[LDA] SiTeS [Ima2, #46] (remark: doubtful: the cell and its end members may not have kept one structure): alloy formation enthalpy from the Ibam parent compounds SiS2 and SiTe2 = 33.27 meV atom⁻¹
[r²SCAN+D4] Si2TeS3 [Cm] (remark: doubtful: the cell and its end members may not have kept one structure): alloy formation enthalpy from the Ibam parent compounds SiS2 and SiTe2 = 26.30 meV atom⁻¹